Relaxed structures from a DFT study of these cases:
- an O vacancy with added 2 F near the interface of nitrided SiO2 on the polar faces of 4H-SiC
- an O vacancy near the interface of nitrided SiO2 on the polar faces of 4H-SiC

They can include metastable forms and reference structures, such as a clean host or a free molecule. Learned potentials proposed many of the starting structures, and made any amorphous part.

A periodic cell (C83F2H3N13O61Si122, net moment 2 μB), relaxed in r2SCAN:
284
Lattice="11.0972 0 0 -0.4268 11.089 0 -0.4669 -0.38 26.8402" pbc="T T T"
Si 5.911 4.762 0.519
C 7.999 0.701 0.567
C 2.054 2.064 0.711
C 3.332 7.293 0.706
C 0.222 7.943 0.679
C 10.148 2.935 0.827
N 5.036 1.383 0.933
N 4.244 4.294 0.918
C 1.251 5.058 0.867
C 6.343 6.574 0.858
N 8.397 8.791 0.887
N 5.428 9.563 0.88
N 2.474 10.253 0.942
N 10.565 10.972 0.905
N 7.13 3.607 1.049
N 9.272 5.817 1.013
Si 9.747 1.132 1.324
Si 5.05 7.856 1.318
Si 2.018 8.55 1.317
Si 10.066 9.289 1.297
Si 7.124 10.008 1.265
Si 1.6 0.327 1.362
Si 6.703 1.902 1.391
Si 3.795 2.599 1.355
Si 0.791 3.333 1.431
Si 2.992 5.52 1.422
Si 8.063 7.075 1.371
Si 4.163 10.758 1.368
Si 8.803 4.136 1.47
Si -0.13 6.245 1.468
C 9.703 1.128 3.227
C 3.734 2.598 3.249
C 5.006 7.784 3.227
C 2.011 8.494 3.221
C 10.145 9.236 3.211
C 7.149 10.021 3.195
C 1.598 0.377 3.251
C 6.734 1.846 3.266
C 0.771 3.331 3.299
C 8.862 4.083 3.323
C 2.908 5.558 3.289
C -0.097 6.283 3.318
C 8 7.054 3.268
C 4.161 10.735 3.255
C 5.878 4.818 3.507
Si 6.297 0.13 3.891
Si 3.305 0.872 3.889
Si 0.32 1.602 3.891
Si 8.429 2.348 3.908
Si 5.444 3.072 3.904
Si 2.477 3.828 3.917
Si 10.576 4.557 3.933
Si 7.595 5.33 3.93
Si 4.593 6.071 3.913
Si 1.612 6.784 3.904
Si 9.71 7.535 3.901
Si 6.72 8.291 3.869
Si 3.721 9.011 3.873
Si 0.741 9.736 3.872
Si 8.857 10.482 3.854
C 6.292 0.13 5.79
C 3.305 0.873 5.786
C 0.316 1.604 5.782
C 8.428 2.347 5.797
C 5.445 3.08 5.804
C 2.465 3.832 5.801
C 10.569 4.565 5.81
C 7.583 5.324 5.82
C 4.589 6.065 5.809
C 1.604 6.788 5.796
C 9.704 7.533 5.791
C 6.713 8.277 5.777
C 3.723 9.005 5.779
C 0.742 9.733 5.772
C 8.852 10.476 5.76
Si 1.596 0.367 6.399
Si 9.706 1.105 6.401
Si 6.722 1.852 6.425
Si 3.741 2.596 6.418
Si 0.753 3.331 6.414
Si 8.853 4.08 6.416
Si 5.867 4.819 6.42
Si 2.888 5.561 6.421
Si -0.112 6.301 6.412
Si 7.997 7.048 6.426
Si 5.008 7.784 6.423
Si 2.021 8.51 6.423
Si 10.133 9.254 6.412
Si 7.145 9.993 6.412
Si 4.154 10.728 6.416
C 1.595 0.362 8.281
C 9.702 1.101 8.28
C 6.718 1.858 8.314
C 3.742 2.6 8.296
C 0.747 3.333 8.294
C 8.84 4.085 8.287
C 5.859 4.818 8.312
C 2.886 5.56 8.3
C -0.122 6.307 8.29
C 7.993 7.043 8.318
C 5.003 7.776 8.314
C 2.015 8.508 8.322
C 10.13 9.257 8.307
C 7.139 9.991 8.306
C 4.15 10.725 8.313
Si -0.106 -0.109 8.938
Si 7.998 0.625 8.94
Si 5.007 1.364 8.944
Si 2.043 2.076 8.893
Si 10.104 2.834 8.875
Si 7.141 3.591 8.94
Si 1.172 5.092 8.896
Si 9.278 5.802 8.938
Si 6.282 6.544 8.947
Si 8.423 8.77 8.945
Si 5.431 9.493 8.95
Si 4.154 4.325 8.95
Si 3.297 7.277 8.96
Si 0.302 8.019 8.955
Si 2.439 10.232 8.956
C 10.092 2.833 10.725
C -0.104 -0.1 10.845
C 7.995 0.63 10.837
C 4.998 1.363 10.838
C 2.049 2.066 10.755
C 7.144 3.595 10.835
C 1.169 5.104 10.758
C 9.277 5.798 10.841
C 6.28 6.543 10.843
C 8.421 8.777 10.839
C 5.421 9.482 10.85
C 4.152 4.327 10.858
C 3.285 7.269 10.867
C 0.284 8.015 10.865
C 2.429 10.227 10.868
Si 0.737 3.332 11.162
Si 9.715 1.141 11.447
Si 6.706 1.871 11.447
Si 8.87 4.062 11.449
Si 7.994 7.045 11.444
Si 1.593 0.391 11.507
Si 3.709 2.599 11.465
Si 5.869 4.82 11.482
Si 2.849 5.539 11.494
Si -0.118 6.274 11.497
Si 4.991 7.75 11.498
Si 1.989 8.494 11.494
Si 10.123 9.278 11.485
Si 7.126 9.996 11.461
Si 4.145 10.723 11.466
C 0.735 3.327 12.887
C 9.727 1.169 13.348
C 6.687 1.881 13.314
C 7.997 7.056 13.308
C 7.114 10.005 13.348
C 3.69 2.609 13.373
C 8.901 4.05 13.372
C 5.903 4.829 13.394
C 2.824 5.502 13.431
C 4.968 7.721 13.421
C 1.967 8.484 13.379
C 10.112 9.31 13.396
C 4.138 10.707 13.354
C 1.591 0.413 13.497
C -0.13 6.252 13.451
Si 6.257 0.155 13.946
Si 0.361 1.837 13.911
Si 8.407 2.356 13.94
Si 2.215 3.735 13.899
Si -0.373 4.382 13.915
Si 7.656 5.33 13.933
Si 3.682 8.98 13.939
Si 3.333 0.884 14.001
Si 5.424 3.125 13.992
Si 9.672 7.582 13.97
Si 6.698 8.261 13.98
Si 8.805 10.552 13.96
Si 4.55 5.961 14.057
Si 1.565 6.73 14.087
Si 0.717 9.742 14.082
C 0.74 3.301 15.209
H 6.707 8.257 15.461
O 3.631 0.963 15.623
O 8.384 2.187 15.581
O 7.916 5.462 15.552
O 3.479 8.937 15.563
O 8.552 10.738 15.598
N 6.299 0.4 15.687
O 4.542 5.675 15.696
N 9.481 7.785 15.681
N 5.379 3.098 15.753
N 0.728 9.426 15.832
N 1.618 6.791 15.865
Si 7.914 0.75 16.209
Si 5.053 1.453 16.278
H 0.727 3.275 16.298
Si 2.126 8.43 16.306
Si 8.947 6.333 16.447
Si 4.997 4.489 16.733
O 10.32 5.452 16.696
Si -0.639 8.783 16.71
Si 0.582 6.252 17.169
O 6.08 5.182 17.734
O 0.012 7.683 17.725
O 7.877 0.868 17.789
O 3.885 3.907 17.804
O 8.174 6.781 17.766
O 2.592 8.395 17.831
O 9.743 9.687 17.846
O 4.878 1.481 17.886
Si 6.821 6.369 18.543
O 1.112 5.648 18.599
Si 3.952 2.552 18.704
O 5.906 7.697 18.715
O 0.213 0.669 18.846
O 2.462 1.974 18.909
Si 9.961 10.474 19.238
Si 7.57 0.39 19.295
O 2.007 10.41 19.327
Si 2.426 8.848 19.36
O 5.97 10.354 19.355
Si 1.675 0.737 19.547
O 8.944 -0.262 19.798
Si 5.484 8.849 19.78
O 7.363 5.842 19.964
Si 0.6 6.39 19.992
O 3.892 8.796 20.032
O 10.055 6.218 20.065
O 1.369 7.841 20.078
O 7.368 1.739 20.16
O 4.61 2.713 20.154
O -0.423 9.828 20.584
Si 8.736 5.553 20.771
O 8.803 3.924 20.935
O 1.417 0.866 21.155
O 6.188 8.464 21.18
Si 7.807 2.72 21.385
O 1.06 5.663 21.361
Si 5.012 2.502 21.692
Si 0.182 10.703 21.834
O 6.392 3.334 21.934
F 4.425 5.941 22
O 5.397 0.991 22.156
O 8.57 6.218 22.227
O 7.604 10.412 22.18
O 8.553 1.851 22.538
Si 6.604 9.207 22.539
O 3.714 2.873 22.57
O 10.507 0.126 22.768
O 1.224 9.924 22.805
Si 8.943 0.352 23.017
Si 1.093 5.704 22.964
O 5.328 9.798 23.322
O 1.528 4.208 23.383
Si 4.831 5.89 23.532
Si 7.704 6.608 23.519
O 2.12 6.815 23.512
O 7.325 8.163 23.498
Si 5.263 0.214 23.573
O 6.405 5.666 23.599
O -0.283 6.078 23.708
Si 2.941 3.562 23.797
O 3.709 0.175 23.936
O 3.927 4.757 24.232
Si 2.002 10.326 24.177
O 4.486 7.283 24.291
O 8.609 0.018 24.585
Si 2.934 7.467 24.736
O 6.123 0.877 24.798
O 8.528 6.459 24.889
O 2.494 8.992 24.926
O 2.571 2.548 25.005
Si 10.047 6.019 25.125
O 1.483 0.106 25.151
O -0.093 2.113 25.226
O 8.247 2.367 25.389
Si 7.586 0.864 25.532
O 9.978 4.441 25.505
Si 1.398 1.637 25.678
F 5.686 4.254 25.799
Si 9.719 2.887 25.851
O 2.702 6.662 26.126
O -0.296 7.116 26.105
H 0.82 4.679 26.616

A periodic cell (C83F2H3N13O61Si122), relaxed in r2SCAN:
284
Lattice="11.0972 0 0 -0.4268 11.089 0 -0.4669 -0.38 26.8402" pbc="T T T"
C 7.998 0.663 0.562
Si 5.9 4.727 0.572
C 2.041 2.039 0.703
C 3.329 7.268 0.723
C 0.216 7.923 0.684
C 10.142 2.913 0.823
N 5.03 1.351 0.927
N 4.214 4.252 0.898
C 1.24 5.041 0.868
N 8.378 8.748 0.906
N 5.426 9.518 0.897
N 2.47 10.231 0.943
N 10.556 10.946 0.905
N 7.137 3.548 1.019
N 9.259 5.796 1.028
C 6.311 6.46 1.069
Si 9.742 1.11 1.321
Si 3.782 2.573 1.336
Si 2.014 8.531 1.325
Si 10.055 9.263 1.302
Si 7.119 9.977 1.272
Si 1.593 0.307 1.359
Si 6.705 1.868 1.373
Si 0.783 3.314 1.426
Si 2.986 5.491 1.418
Si 8.05 7.035 1.432
Si 5.041 7.814 1.377
Si 4.159 10.73 1.37
Si 8.791 4.107 1.463
Si -0.14 6.229 1.473
C 1.6 0.378 3.249
C 9.702 1.127 3.225
C 3.735 2.603 3.235
C 2.01 8.494 3.23
C 10.148 9.238 3.217
C 7.148 10.025 3.203
C 6.732 1.849 3.254
C 0.77 3.33 3.295
C 8.856 4.084 3.32
C 2.913 5.559 3.287
C -0.096 6.283 3.324
C 8.023 7.074 3.316
C 4.995 7.811 3.275
C 4.158 10.738 3.257
C 5.899 4.897 3.393
Si 5.452 3.107 3.844
Si 6.293 0.137 3.891
Si 3.308 0.88 3.885
Si 0.32 1.602 3.888
Si 8.428 2.35 3.902
Si 2.478 3.831 3.909
Si 10.574 4.557 3.93
Si 7.606 5.354 3.925
Si 4.595 6.097 3.908
Si 1.615 6.783 3.905
Si 9.726 7.546 3.923
Si 6.723 8.302 3.893
Si 3.713 9.027 3.894
Si 0.742 9.739 3.874
Si 8.857 10.483 3.857
C 6.291 0.14 5.79
C 3.308 0.884 5.782
C 0.318 1.609 5.78
C 8.432 2.352 5.791
C 5.453 3.112 5.765
C 2.464 3.839 5.793
C 10.57 4.571 5.808
C 7.583 5.331 5.816
C 4.593 6.071 5.806
C 1.607 6.793 5.798
C 9.714 7.542 5.806
C 6.715 8.288 5.793
C 3.718 9.017 5.794
C 0.745 9.74 5.775
C 8.853 10.48 5.763
Si 1.599 0.375 6.398
Si 9.708 1.111 6.399
Si 6.723 1.867 6.408
Si 3.746 2.61 6.4
Si 0.754 3.336 6.41
Si 8.855 4.085 6.412
Si 5.871 4.834 6.417
Si 2.89 5.566 6.418
Si -0.107 6.306 6.417
Si 8.002 7.057 6.429
Si 5.007 7.795 6.426
Si 2.02 8.517 6.43
Si 10.137 9.263 6.419
Si 7.146 10.005 6.417
Si 4.154 10.74 6.42
C 1.598 0.369 8.28
C 9.704 1.108 8.278
C 6.717 1.87 8.302
C 3.75 2.61 8.283
C 0.751 3.34 8.291
C 8.843 4.093 8.284
C 5.862 4.827 8.309
C 2.89 5.566 8.297
C -0.118 6.312 8.293
C 7.996 7.05 8.32
C 5.004 7.783 8.316
C 2.016 8.514 8.326
C 10.133 9.265 8.312
C 7.14 10.001 8.309
C 4.152 10.734 8.315
Si -0.103 -0.101 8.939
Si 7.999 0.636 8.936
Si 5.01 1.373 8.939
Si 2.049 2.084 8.886
Si 10.107 2.841 8.872
Si 7.144 3.599 8.937
Si 4.158 4.332 8.946
Si 1.176 5.098 8.896
Si 9.281 5.808 8.939
Si 6.285 6.552 8.947
Si 8.426 8.778 8.946
Si 3.299 7.284 8.961
Si 0.303 8.025 8.959
Si 5.432 9.501 8.95
Si 2.441 10.24 8.957
C 2.054 2.073 10.749
C 10.095 2.84 10.722
C -0.101 -0.093 10.845
C 7.997 0.639 10.834
C 5.002 1.371 10.835
C 7.147 3.602 10.832
C 1.173 5.11 10.757
C 9.28 5.804 10.841
C 6.283 6.549 10.843
C 8.424 8.783 10.839
C 5.423 9.488 10.85
C 4.155 4.333 10.855
C 3.287 7.275 10.867
C 0.287 8.021 10.867
C 2.431 10.233 10.868
Si 0.741 3.338 11.159
Si 9.717 1.148 11.445
Si 6.709 1.878 11.445
Si 8.873 4.068 11.447
Si 7.997 7.052 11.444
Si 1.597 0.398 11.505
Si 3.713 2.605 11.463
Si 5.872 4.826 11.48
Si 2.853 5.544 11.493
Si -0.114 6.28 11.497
Si 4.993 7.756 11.499
Si 1.991 8.5 11.494
Si 10.126 9.285 11.486
Si 7.129 10.004 11.459
Si 4.148 10.729 11.464
C 0.738 3.331 12.884
C 9.73 1.175 13.346
C 6.69 1.887 13.312
C 8 7.061 13.308
C 7.117 10.011 13.345
C 3.693 2.614 13.37
C 8.904 4.054 13.37
C 5.906 4.834 13.393
C 2.828 5.507 13.43
C 4.972 7.726 13.421
C 1.97 8.489 13.379
C 10.115 9.315 13.396
C 4.141 10.713 13.352
C 1.594 0.418 13.495
C -0.127 6.256 13.45
Si 6.261 0.16 13.944
Si 0.363 1.842 13.909
Si 8.409 2.361 13.939
Si 2.219 3.739 13.897
Si -0.37 4.387 13.913
Si 7.659 5.335 13.932
Si 3.686 8.986 13.939
Si 3.335 0.889 13.999
Si 5.427 3.13 13.99
Si 9.676 7.587 13.97
Si 6.702 8.267 13.979
Si 8.808 10.557 13.958
Si 4.553 5.965 14.058
Si 1.568 6.735 14.086
Si 0.72 9.746 14.082
C 0.742 3.305 15.206
H 6.711 8.264 15.46
O 3.633 0.966 15.621
O 8.386 2.191 15.58
O 7.921 5.465 15.55
O 3.482 8.942 15.563
O 8.555 10.742 15.595
N 6.302 0.403 15.685
O 4.545 5.676 15.696
N 9.485 7.788 15.681
N 5.38 3.1 15.751
N 0.733 9.43 15.832
N 1.622 6.794 15.864
Si 7.917 0.754 16.208
Si 5.055 1.455 16.276
H 0.729 3.279 16.295
Si 2.131 8.432 16.305
Si 8.953 6.336 16.446
Si 4.999 4.489 16.733
O 10.326 5.455 16.694
Si -0.634 8.785 16.709
Si 0.588 6.254 17.17
O 6.086 5.177 17.731
O 0.017 7.685 17.725
O 7.88 0.867 17.788
O 3.888 3.905 17.804
O 8.179 6.781 17.766
O 2.598 8.391 17.83
O 9.745 9.69 17.843
O 4.88 1.48 17.883
Si 6.827 6.363 18.542
O 1.117 5.648 18.598
Si 3.956 2.55 18.705
O 5.907 7.69 18.709
O 0.218 0.668 18.851
O 2.467 1.971 18.916
Si 9.966 10.472 19.237
Si 7.574 0.385 19.294
O 2.01 10.405 19.323
Si 2.431 8.843 19.359
O 5.976 10.347 19.351
Si 1.681 0.732 19.551
O 8.949 -0.264 19.798
Si 5.489 8.841 19.775
O 7.37 5.834 19.961
Si 0.607 6.384 19.995
O 3.897 8.793 20.03
O 10.063 6.207 20.067
O 1.375 7.836 20.078
O 7.37 1.733 20.16
O 4.621 2.711 20.151
O -0.419 9.818 20.579
Si 8.741 5.545 20.772
O 8.804 3.916 20.942
O 1.423 0.851 21.16
O 6.197 8.45 21.17
Si 7.81 2.71 21.39
O 1.069 5.661 21.365
Si 5.015 2.489 21.69
Si 0.186 10.687 21.834
O 6.394 3.319 21.941
F 4.43 5.922 22.008
O 5.398 0.976 22.15
O 8.576 6.216 22.225
O 7.604 10.396 22.178
O 8.556 1.834 22.538
Si 6.602 9.19 22.533
O 3.71 2.852 22.561
O 10.509 0.109 22.765
O 1.225 9.901 22.803
Si 8.945 0.334 23.015
Si 1.1 5.69 22.969
O 5.318 9.778 23.305
O 1.531 4.191 23.38
Si 4.84 5.863 23.539
Si 7.706 6.595 23.518
O 2.127 6.795 23.528
O 7.314 8.147 23.499
Si 5.26 0.195 23.564
O 6.416 5.642 23.596
O -0.278 6.058 23.712
Si 2.941 3.539 23.793
O 3.706 0.16 23.928
O 3.936 4.724 24.23
Si 2.004 10.306 24.174
O 4.498 7.256 24.299
O 8.613 -0.007 24.582
Si 2.948 7.45 24.746
O 6.124 0.849 24.792
O 8.532 6.453 24.887
O 2.507 8.978 24.924
O 2.565 2.521 24.995
O 1.479 0.082 25.145
Si 10.047 6.003 25.127
O -0.099 2.097 25.219
O 8.245 2.34 25.383
Si 7.586 0.836 25.528
O 9.966 4.425 25.509
Si 1.391 1.615 25.67
Si 9.712 2.868 25.847
F 5.677 4.317 25.843
O 2.722 6.652 26.139
O -0.295 7.097 26.11
H 0.811 4.669 26.617

A periodic cell (C83F2H3N13O61Si122, charge -1, net moment 1 μB), relaxed in r2SCAN:
284
Lattice="11.0972 0 0 -0.4268 11.089 0 -0.4669 -0.38 26.8402" pbc="T T T"
C 7.968 0.699 0.548
C 2.006 2.046 0.712
C 3.285 7.286 0.702
C 0.201 7.94 0.68
C 10.112 2.931 0.803
N 4.992 1.378 0.926
C 1.204 5.053 0.867
N 8.365 8.794 0.884
N 5.392 9.569 0.884
N 10.531 10.968 0.904
N 7.085 3.61 0.967
N 4.173 4.285 0.968
N 9.236 5.822 1.003
C 6.299 6.576 0.96
N 2.438 10.248 0.953
Si 9.713 1.132 1.308
Si 6.667 1.909 1.345
Si 3.741 2.592 1.347
Si 5.009 7.859 1.309
Si 1.987 8.545 1.327
Si 10.036 9.284 1.288
Si 7.09 10.008 1.253
Si 1.565 0.321 1.366
Si 0.75 3.326 1.419
Si 8.761 4.136 1.421
Si 5.831 4.805 1.366
Si 2.935 5.515 1.42
Si 8.026 7.079 1.367
Si 4.127 10.759 1.364
Si -0.172 6.246 1.46
C 9.672 1.132 3.217
C 6.698 1.859 3.241
C 4.966 7.794 3.234
C 1.98 8.499 3.234
C 10.116 9.239 3.21
C 7.118 10.03 3.189
C 1.566 0.378 3.258
C 3.699 2.594 3.254
C 0.734 3.333 3.292
C 8.82 4.09 3.295
C 5.842 4.832 3.278
C 2.871 5.565 3.295
C -0.129 6.287 3.316
C 7.977 7.063 3.274
C 4.129 10.739 3.257
Si 8.827 10.485 3.842
Si 6.266 0.143 3.875
Si 3.276 0.876 3.889
Si 0.289 1.606 3.883
Si 8.395 2.356 3.883
Si 5.415 3.1 3.883
Si 2.443 3.832 3.906
Si 10.536 4.562 3.916
Si 7.541 5.334 3.904
Si 4.575 6.067 3.897
Si 1.582 6.787 3.903
Si 9.68 7.538 3.9
Si 6.688 8.297 3.858
Si 3.692 9.015 3.877
Si 0.71 9.738 3.872
C 6.268 0.14 5.783
C 3.282 0.877 5.789
C 0.292 1.609 5.779
C 8.404 2.353 5.782
C 5.424 3.097 5.783
C 2.439 3.836 5.796
C 10.541 4.571 5.801
C 7.549 5.327 5.796
C 4.573 6.064 5.793
C 1.58 6.793 5.8
C 9.682 7.539 5.793
C 6.689 8.285 5.773
C 3.698 9.011 5.786
C 0.718 9.738 5.776
C 8.829 10.481 5.755
Si 1.574 0.373 6.395
Si 9.682 1.112 6.389
Si 6.699 1.863 6.409
Si 3.721 2.604 6.405
Si 0.728 3.338 6.403
Si 8.825 4.087 6.399
Si 5.845 4.827 6.413
Si 2.87 5.565 6.41
Si -0.135 6.306 6.406
Si 7.972 7.051 6.411
Si 4.987 7.787 6.412
Si 1.998 8.516 6.422
Si 10.11 9.259 6.407
Si 7.122 10 6.402
Si 4.133 10.734 6.412
C 1.58 0.368 8.28
C 9.685 1.108 8.274
C 6.702 1.866 8.305
C 3.729 2.607 8.289
C 0.732 3.34 8.289
C 8.823 4.092 8.278
C 5.845 4.824 8.308
C 2.874 5.565 8.294
C -0.137 6.311 8.288
C 7.977 7.047 8.311
C 4.989 7.78 8.31
C 2 8.514 8.324
C 10.114 9.263 8.307
C 7.123 9.998 8.302
C 4.136 10.732 8.313
Si -0.121 -0.102 8.933
Si 7.982 0.633 8.932
Si 4.994 1.371 8.937
Si 2.031 2.083 8.886
Si 10.089 2.841 8.865
Si 7.127 3.596 8.933
Si 4.142 4.331 8.945
Si 1.16 5.098 8.889
Si 9.264 5.808 8.931
Si 6.269 6.55 8.942
Si 8.408 8.775 8.938
Si 5.417 9.498 8.944
Si 3.285 7.282 8.954
Si 0.287 8.025 8.951
Si 2.426 10.239 8.952
C 10.085 2.839 10.719
C -0.111 -0.093 10.842
C 7.987 0.637 10.834
C 4.992 1.371 10.836
C 2.044 2.073 10.75
C 7.137 3.601 10.832
C 1.165 5.11 10.754
C 9.271 5.804 10.837
C 6.275 6.548 10.842
C 8.414 8.783 10.837
C 5.414 9.488 10.849
C 4.147 4.333 10.857
C 3.279 7.274 10.865
C 0.278 8.022 10.863
C 2.423 10.234 10.867
Si 0.731 3.338 11.156
Si 9.708 1.147 11.441
Si 6.699 1.877 11.446
Si 8.865 4.067 11.442
Si 7.99 7.051 11.442
Si 1.589 0.399 11.503
Si 3.705 2.605 11.464
Si 5.865 4.826 11.483
Si 2.845 5.545 11.492
Si -0.121 6.28 11.492
Si 4.986 7.755 11.496
Si 1.984 8.5 11.489
Si 10.117 9.285 11.481
Si 7.12 10.003 11.459
Si 4.141 10.731 11.463
C 0.736 3.332 12.881
C 9.727 1.174 13.343
C 6.686 1.888 13.317
C 8.002 7.062 13.309
C 7.113 10.012 13.348
C 3.691 2.617 13.375
C 8.903 4.053 13.364
C 5.908 4.836 13.401
C 2.828 5.507 13.432
C -0.124 6.257 13.449
C 4.971 7.726 13.42
C 1.971 8.492 13.373
C 10.115 9.318 13.394
C 4.141 10.718 13.354
C 1.594 0.421 13.495
Si 0.361 1.843 13.905
Si 8.408 2.361 13.938
Si 2.215 3.741 13.896
Si -0.371 4.387 13.909
Si 7.668 5.335 13.935
Si 3.687 8.989 13.931
Si 6.26 0.164 13.954
Si 3.337 0.892 14.007
Si 5.426 3.133 14.001
Si 9.681 7.588 13.968
Si 6.701 8.267 13.979
Si 8.806 10.558 13.958
Si 4.554 5.965 14.066
Si 1.573 6.74 14.087
Si 0.722 9.748 14.079
C 0.738 3.303 15.203
O 7.969 5.455 15.549
H 6.713 8.26 15.46
O 3.64 0.973 15.63
O 8.391 2.193 15.579
O 3.495 8.957 15.554
O 8.556 10.743 15.595
N 6.306 0.411 15.698
O 4.556 5.678 15.707
N 9.516 7.783 15.68
N 5.384 3.108 15.762
N 0.747 9.437 15.826
N 1.65 6.807 15.86
Si 7.925 0.757 16.218
Si 5.059 1.465 16.298
H 0.723 3.279 16.292
Si 2.148 8.448 16.305
Si 9.002 6.325 16.446
O 10.379 5.454 16.707
Si -0.607 8.781 16.713
Si 5.021 4.5 16.754
Si 0.64 6.26 17.183
O 6.125 5.193 17.733
O 0.059 7.69 17.725
O 7.918 0.875 17.797
O 3.925 3.917 17.841
O 8.231 6.781 17.757
O 2.624 8.433 17.825
O 9.776 9.69 17.843
O 4.895 1.496 17.907
O 1.234 5.657 18.583
Si 6.891 6.364 18.553
O 5.988 7.702 18.71
Si 4.002 2.572 18.764
O 0.295 0.64 18.858
O 2.518 1.981 19
Si 10.026 10.456 19.246
Si 7.643 0.408 19.32
Si 2.499 8.848 19.372
O 2.092 10.413 19.382
O 6.043 10.368 19.36
Si 1.735 0.724 19.607
O 9.018 -0.253 19.808
Si 5.567 8.854 19.777
O 7.473 5.83 19.95
O 10.197 6.145 20.004
Si 0.732 6.348 20.017
O 3.975 8.785 20.009
O 1.463 7.82 20.083
O 7.478 1.773 20.166
O 4.681 2.76 20.197
O -0.363 9.777 20.574
Si 8.858 5.586 20.765
O 8.883 3.966 21.009
O 1.429 0.819 21.207
O 6.271 8.461 21.167
Si 7.902 2.736 21.422
O 1.206 5.643 21.391
Si 5.084 2.515 21.744
Si 0.216 10.626 21.862
O 6.486 3.294 21.989
O 5.438 0.963 22.112
O 8.801 6.42 22.132
O 7.541 10.501 22.165
O 8.688 1.862 22.544
Si 6.628 9.222 22.534
O 3.833 2.857 22.678
F 4.346 5.558 22.712
O 10.512 0.002 22.778
O 1.255 9.85 22.834
Si 8.967 0.338 23.021
Si 1.317 5.752 23.005
O 6.588 5.757 23.257
O 5.305 9.752 23.289
Si 7.847 6.698 23.409
Si 5.263 0.184 23.524
O 1.837 4.335 23.536
O 2.238 6.971 23.497
O 7.458 8.26 23.482
O -0.1 6.028 23.729
O 3.703 0.19 23.866
Si 3.162 3.538 23.98
Si 5.21 5.642 24.168
Si 2.055 10.288 24.191
O 8.622 0.008 24.586
O 4.626 7.147 24.613
O 6.124 0.839 24.759
O 4.277 4.376 24.759
O 8.663 6.52 24.779
Si 3.069 7.467 24.78
O 2.56 2.44 25.021
O 2.688 9.027 24.955
Si 10.135 6.01 25.085
O 1.492 0.034 25.163
O -0.119 2.062 25.214
O 8.23 2.358 25.362
Si 7.575 0.853 25.507
O 9.978 4.431 25.482
F 6.171 5.466 25.54
Si 1.374 1.576 25.669
Si 9.706 2.878 25.82
O 2.563 6.688 26.133
O -0.281 7.111 26.118
H 0.788 4.677 26.617
